With r²SCAN+rVV10, we obtain for a surface W atom (bonded to 10 W, and to 3 C of the adsorbate; level with the adsorbate-free surface's top heavy atom) beside reacted thiophene (split into C4H4 (on W) and S (on W)) on bare W(110) surface (adsorbed at a surface density of 0.88 × 10¹⁴ per cm²) (remark: other products may be lower) a shortest bond length W-W of 2.68 Å, a longest bond length W-W of 3.25 Å, a shortest bond length W-C (to the adsorbate) of 2.21 Å and a longest bond length W-C (to the adsorbate) of 2.63 Å.
Calculations on Hf-substituted wurtzite Al0.75Sc0.25N (cation-site fraction 12.5%) with compensating cation vacancies (cation-site fraction 4.17%) (stress-free, one Al28Sc12Hf6N48 SQS, most favourable unconstrained ferroelectric reversal path identified in a cell of 48 f.u.) with r²SCAN+rVV10 yield a volume per cation site (at the transition state) of 23.00 Å³, a c/a ratio (at the transition state) of 1.376 and a computed band gap (at the transition state) of 2.4 eV.
Calculations on an isolated neutral Li–O atom pair (lowest state found, head-on (180° c.m. scattering), c.m. energies) with scalar-relativistic LDA (remark: not checked against measurements) yield a distance of closest approach (at 1000 eV) of 0.1552 Å and a distance of closest approach (at 3000 eV) of 0.0748 Å.
Calculations on gaseous Rh(hfac) (name: (hexafluoroacetylacetonato)rhodium) with PBE0-D3(BJ)//ωB97X-D3(BJ) (remark: not checked against measurements; a ground state's spin is unsure) yield a vertical ionization energy of 8.59 eV, an adiabatic ionization energy of 8.01 eV, a vertical electron affinity of 1.54 eV and an adiabatic electron affinity of 1.72 eV.
Calculations on gaseous Mo(C4H6)(CO) (name: (butadiene)(carbonyl)molybdenum) with PBE0-D3(BJ)//ωB97X-D3(BJ) (remark: not checked against measurements; a ground state's spin is unsure) yield an adiabatic ionization energy of 6.60 eV, an adiabatic electron affinity of 0.83 eV and an anion vertical detachment energy of 0.84 eV.
With harmonic transition-state theory on r²SCAN+rVV10//rev-vdW-DF2, we obtain for the surface step CH3C(CH)O* + O* → CH3C(C)O* + OH* on the (110) face of molybdenum (remark: the same calculation in rev-vdW-DF2 missed its lab check on barriers) a log10 of the forward rate constant in s⁻¹ (200 °C, per site at unit coverages) of -0.1, a log10 of the forward rate constant in s⁻¹ (300 °C, per site at unit coverages) of 2.2, a log10 of the forward rate constant in s⁻¹ (400 °C, per site at unit coverages) of 3.8 and a log10 of the backward rate constant in s⁻¹ (300 °C, per site at unit coverages) of 9.3.
Calculations on CCN* → C2* + N* on the Al-terminated θ-CuAl2(001) surface with r²SCAN+rVV10//rev-vdW-DF2 (remark: not checked against measurements) yield a reaction energy (each species adsorbed separately) of -0.10 eV.
Calculations on NH3 on α-cristobalite SiO2 (101) with 4.9 Si-H groups per square nanometre (molecularly adsorbed at 0.61 per nm²) with r²SCAN+rVV10 yield a deformation energy of the surface of 0.04 eV, a deformation energy of the adsorbate of 0.00 eV, an interaction energy of the deformed adsorbate and surface of -0.29 eV, a nonlocal dispersion term of the adsorption energy of -0.10 eV, a zero-point energy change on adsorption of 0.05 eV and a highest harmonic wavenumber of the adsorbate of 3593 cm-1.
Calculations on the gas-phase reaction TeMe(iPr) → TeMe + iPr with a collision-limit estimate on ωB97M(2)//PBE0-D3(BJ) (remark: not checked against measurements; spin-orbit coupling is treated only roughly) yield a log10 of an upper bound on the high-pressure rate constant in s⁻¹ (200 °C) of -4.5, a log10 of an upper bound on the high-pressure rate constant in s⁻¹ (300 °C) of -0.4 and a log10 of an upper bound on the high-pressure rate constant in s⁻¹ (400 °C) of 2.4.
With transition-state theory with Eckart tunneling on PW6B95-D3(BJ)//ωB97X-D3(BJ), we obtain for the vapor-phase conversion of CuCl into CuH(NH2)Cl via NH3 oxidative addition (remark: the same calculation in ωB97M-V missed its lab check on rates; needs a change of spin, so may be far slower; may be far slower at low pressure; the pair may be trapped as a complex; a path in another spin may be far faster) a log10 of the rate constant in cm³ molecule⁻¹ s⁻¹ (100 °C, triplet path, high-pressure limit) of -47.9, a log10 of the rate constant in cm³ molecule⁻¹ s⁻¹ (200 °C, triplet path, high-pressure limit) of -40.4, a log10 of the rate constant in cm³ molecule⁻¹ s⁻¹ (300 °C, triplet path, high-pressure limit) of -35.4 and a log10 of the rate constant in cm³ molecule⁻¹ s⁻¹ (400 °C, triplet path, high-pressure limit) of -31.8.
With ωB97M-V//ωB97X-D3(BJ) (ωB97X-V for some structures), we obtain for the gas-phase silylation MoOCl4 + SiH4 → MoO(SiH3)Cl3 + HCl a Eckart tunneling factor at the highest transition state (100 °C) of 1.6, a Eckart tunneling factor at the highest transition state (200 °C) of 1.3, a Eckart tunneling factor at the highest transition state (300 °C) of 1.2 and a Eckart tunneling factor at the highest transition state (400 °C) of 1.1.
Calculations on layered hexagonal (held flat) Zn0.67Mg0.33O with Be on 8.33% of the cation sites (stress-free, one quasi-random Zn28Mg16Be4O48 cell) with r²SCAN+rVV10 yield a volume per cation site of 21.57 Å³ and a c/a ratio of 1.302.
Calculations on dissociative ionization of gaseous CFClI into CFCl + I⁺ + 2 e⁻ by electron impact with PBE0-D3(BJ)//ωB97X-D3(BJ) (remark: not checked against measurements) yield a thermochemical threshold energy at 0 K of 11.89 eV.
Calculations on 3R-zirconium dichloride with rev-vdW-DF2 yield a highest phonon frequency, without LO-TO splitting of 341 cm-1, a zero-point energy of 0.040 eV/atom and a vibrational entropy at 298 K per mole of formula units of 82.2 J/(mol K).
Calculations on the aqueous cleavage of the Ge-Si bond of Ge(GeH3)(SiH3)(OH)-SiH3 (a cluster model of SiGe) by water (3 further explicit waters, in pure water, direct path with no adduct) with ωB97M-V/SMD//B3LYP-D4 (remark: this method missed its lab check; ωB97M-V's barriers for Ge and SiGe are far above those from measured etch rates) yield a gas-phase electronic part of the Gibbs energy barrier at 25 °C of 144.6 kJ/mol, a continuum solvation part of the Gibbs energy barrier at 25 °C of -21.8 kJ/mol, a zero-point part of the Gibbs energy barrier at 25 °C of -2.1 kJ/mol, a thermal enthalpy part of the Gibbs energy barrier at 25 °C of -0.2 kJ/mol and an entropic (-TΔS) part of the Gibbs energy barrier at 25 °C of 45.4 kJ/mol.
With PBEsol, we obtain for lanthanum nickel borocarbide [I4/mmm] (DFT-r2SCAN optimised crystal structure) a ballistic conductance per area (across the (001) plane) of 0.452 ×10¹⁵ S/m², a ballistic conductance per area (across the (100) plane) of 0.699 ×10¹⁵ S/m², a ballistic conductance per area (across the (110) plane) of 0.686 ×10¹⁵ S/m², a ballistic conductance per area (across the (101) plane) of 0.675 ×10¹⁵ S/m² and a ballistic conductance per area (across the (111) plane) of 0.676 ×10¹⁵ S/m².
Calculations on interstitial Au in β-Ga2O3 [C2/m] with DD-RSH-CAM (remark: this charge state isn't settled) yield a distance from the Au atom to its nearest neighbour, O (charge +4) of 1.90 Å, a distance from the Au atom to its nearest neighbour, O (charge +3) of 1.92 Å and a distance from the Au atom to its nearest neighbour, O (charge +1) of 1.96 Å.
Calculations on the intrinsic-type stacking fault on the (111) plane of ruthenium [Fm-3m] (normal strain of +3% across the plane (positive = tensile), σ⊥ held at the resulting value and its work included) with LDA on r²SCAN geometries (remark: not checked against measurements) yield a fault energy of -429 mJ/m².
With B2GP-PLYP-D3(BJ)//ωB97X-D3(BJ), we obtain for the gas-phase dissociative ionization e⁻ + AlBr3(NCMe) → AlBr2(NCMe) + Br⁺ + 2 e⁻ (NCMe: acetonitrile) (remark: not checked against measurements) a thermochemical threshold energy at 0 K of 16.20 eV.
Calculations on one H sitting in an O vacancy of amorphous In-Zn oxide having In:Zn = 1:3 (H attached to Zn (1.63 Å) and a second Zn (1.71 Å), 2.35 Å from the closest O, charge state q = -1) with r2SCAN (remark: a learned potential made the glass; this method's wavenumbers just missed their lab check) yield a highest harmonic wavenumber of H of 1776 cm-1 and a Bader charge of H of -0.44 e.
Calculations on thermal ALD of WSi2 on Si-terminated tetragonal WSi2(112) using WF6 and then SiH2I2 (doses: 10 Pa for 2 s then 100 Pa for 10 s, with 5 s purges) with a mean-field microkinetic model on r²SCAN+rVV10//rev-vdW-DF2 (worse than guessing on published processes) (remark: this model missed its lab check; some by-products' volatility is assumed; saturation is unsure, as dense layers rebuild the surface; self-limited growth, off the film's composition) yield a net Si growth per cycle (400 °C) of 0.00 atoms/nm² and a net W growth per cycle (400 °C) of 0.61 atoms/nm².
Calculations on Ta((CH3)3CN)(HN(CH3)2)(N(CH3)2)2N adsorbed on N-terminated ε-TaN(10-11) with r²SCAN+rVV10//rev-vdW-DF2 (remark: the same calculation in rev-vdW-DF2 missed its lab check) yield a formation energy (against Ta(s), CH4(g), NH3(g) and H2(g)) of 3.35 eV.
Calculations on the gas-phase ion-pair formation e⁻ + HfEt(NMe2) → HfEt⁺ (rearranged) + NMe2⁻ + e⁻ with PBE0-D3(BJ)//ωB97X-D3(BJ) (remark: not checked against measurements; the spin-orbit correction may lower a closed shell slightly too much) yield a thermochemical threshold energy at 0 K of 9.69 eV.
Calculations on adsorbed Al(N(CH3)2)(CH3) on the mixed Al–Sc-terminated (111) facet of Al3Sc with rev-vdW-DF2 yield a shortest bond from adsorbate Al to surface Al of 2.66 Å, a shortest bond from adsorbate Al to surface Sc of 2.87 Å, a shortest bond from adsorbate N to surface Sc of 2.32 Å, a Al-C bond length within the adsorbate of 1.97 Å, a Al-N bond length within the adsorbate of 1.92 Å and a C-N bond length within the adsorbate of 1.48 Å.